{"compound": "reaction NH* + O* → OH* + N* on Si-terminated ZrSi2(021) (axes c < a < b)", "method": "RPBE//rev-vdW-DF2", "remark": "not checked against measurements", "reaction energy at infinite separation of the adsorbed species [eV]": 0.60}
{"compound": "bare W(100)", "system": "one impact of a neutral 25 eV He atom, incident along the normal, on a line that passes 1.36 Å from W at the top and 1.23 Å from W 1.5 Å below the top, slab at 0 K", "method": "r²SCAN molecular dynamics", "remark": "not checked against measurements; the slab is thin for this impact; one trajectory, not a mean", "number of substrate bonds left broken": 0.00}
{"compound": "an isolated pair of neutral Li and Y atoms", "system": "lowest electronic state found, head-on collision, by centre-of-mass energy", "method": "scalar-relativistic CCSD(T)", "remark": "not checked against measurements; less sure, as one determinant describes the pair poorly", "classical turning point at 3 eV [Å]": 1.654, "classical turning point at 10 eV [Å]": 1.307}
{"compound": "cubic indium monophosphide", "space_group": "F-43m", "system": "rhenium atom occupying an indium lattice site (Re_{In})", "method": "hybrid DFT (HSE06)", "minimum stable charge state [e]": 0.00}
{"compound": "aqueous cleavage of the Ti-O bond of Ti(OH)3-OSi(OH)3 (a cluster model of a silicate of Ti) by water", "system": "3 extra explicit H2O, pure water, hydrolysis reaction", "method": "PBE0-D3(BJ)/SMD//B3LYP-D4", "remark": "this method missed its lab check; includes the metal's uptake of water; the metal may hold too few waters; forms with a further bridge, which can be much lower, were left out", "ΔG(separated reactants → reactant complex) at 25 °C [kJ mol⁻¹]": -0.3, "Gibbs energy of the activated complex for titanium–oxygen bond rupture minus that of the isolated reactants at 25 °C [kJ mol⁻¹]": 27.3, "ΔG(separated reactants → product complex) at 25 °C [kJ mol⁻¹]": 13.0}
{"compound": "2×1-reconstructed Si(100) with NH2 and H sharing each dimer and no alternation of the NH2 side along the row", "system": "reaction N-H* + HfCl4 → N-HfCl3* + HCl (first ligand exchange), 1.18 nm² simulation cell", "method": "ωB97M-V//r²SCAN+rVV10", "remark": "r2SCAN+rVV10 missed its lab check on barriers; a higher saddle may lie on the way", "activation energy from the adsorbed state [eV]": 1.37, "ΔE_TS with reactants at infinite separation as reference [eV]": -0.66, "E_b,rev from an intermediate state [eV]": 0.60, "max(E_j − E_i) over all states i and later states j of the reaction path, including the desorbed state [eV]": 2.41}
{"compound": "non-crystalline HfO2 with 6.7 surface OH groups per square nanometer", "system": "tricarbonyl(trimethylenemethane)ruthenium adsorbed on a full inhibitor layer of 3-hexyne (bound by hexyne + H* → C6H11*; 2.5 per nm²), less one molecule per cell,, 1.19 nm² surface unit cell, gas-phase pressure of 10 Pa", "method": "transition-state theory on ωB97M-V//r²SCAN+rVV10", "remark": "not checked against measurements; one patch of a glass that a learned potential made; with estimated vibrations", "base-10 logarithm of the equilibrium fractional coverage of the intact adsorbate at 250 °C, without reactions": -6.0}
{"compound": "LiCu2Si", "space_group": "Fm-3m", "system": "single-crystalline, (110) top surface, I ∥ [1-10], specularity parameter p = 0 at all surfaces", "method": "r²SCAN + a Boltzmann size-effect model", "remark": "not checked against measurements; its bulk resistivity comes from a calculation that missed its lab check", "resistivity at 295 K for a film thickness of 5 nm [μΩ·cm]": 11.8, "resistivity at 295 K for a film thickness of 10 nm [μΩ·cm]": 8.80, "resistivity at 295 K for a film thickness of 20 nm [μΩ·cm]": 7.06}